Simulation summary

We ran r2SCAN+rVV10 on a neutral Cd vacancy in CdZnTe2 in R3m (Cd-rich) and found that its defect formation energy is 2.37 eV.
When a neutral Te monovacancy in tsumoite (BiTe) (Wyckoff 2d, x = 1/3, y = 2/3, z = 0.06, tellurium-rich growth) is calculated with r2SCAN+rVV10, the defect formation energy is 1.82 eV.
We ran r2SCAN on a neutral Co monovacancy in CCo₃Ga in #221 (Co-rich limit) and found that its defect formation energy is 0.97 eV.
When a neutral O monovacancy in GeO₈Zr₃ in #121 (under O-rich conditions, 8i site with fractional coordinates 0.21, 0.21, 0.41) is calculated with r2SCAN, the defect formation energy is 4.39 eV.